Computed values

Q: What does r2SCAN meta-GGA give for WSc₂O₆ in P2/c?
A: The high-frequency dielectric constant is 5.16, the lowest Γ-point optical vibrational wavenumber is 83 cm^-1 and the max. Gamma-point phonon frequency (incl. LO/TO splitting) is 872 cm^-1.

Q: What does r2SCAN meta-GGA give for Rb2CdO2 in P21/c?
A: The E_form is -1.21 eV per atom.